Computed values

Compound  Space group  System  Method  Remark  Result
β-gallia  C2/m  Pd interstitial (Pdᵢ)  r²SCAN with HSE06 band edges  a lower state may be missing; less sure for a partly filled d or f shell; the host's gap may be too narrow  (2+/+) level relative to the valence band maximum 2.08 eV; (2+/+) level's depth below the conduction band minimum 2.12 eV; (+/0) level relative to the valence band maximum 2.71 eV; donor ionization energy (+/0) 1.49 eV
monoclinic (P21/c) Hf0.25Zr0.75O2 with uncompensated vacancies on 6.25% of the O sites  -  stress-free, one quasi-random Zr24Hf8O60 cell  HSE06 on r²SCAN+rVV10 geometries  not checked against measurements  ΔE_HOMO relative to the polar Pca2_1 phase, aligned at the anions 0.04 eV; E_CBM − E_CBM(polar Pca21 phase), aligned at the anions -0.17 eV
gas-phase ligand-exchange reaction MoCl₄ + Al(CH₃)₃ → Mo(CH₃)Cl₃ + Al(CH₃)₂Cl  -  -  ωB97X-D3(BJ)  -  distance between the newly bonded Mo and C atoms in the first product 2.06 Å; BO_Mayer(Mo–C) of the new bond in product 1 1.14; q_Hirshfeld(Mo) in product 1 0.62 e; r_Al–Cl (new bond in product 2) 2.11 Å; MBO of the newly formed Al–Cl bond in product 2 1.14; Hirshfeld atomic charge of Al in the second reaction product 0.58 e
wurtzite AlN with In on 25% of the cation sites, with the dopants filling whole columns along c  -  stress-free, Al36In12N48 cell, lowest unconstrained path found for polarization reversal in 48 formula units  PBEsol  not checked against measurements  transition-state energy for polarization switching, relative to the initial polar state 93.6 meV per formula unit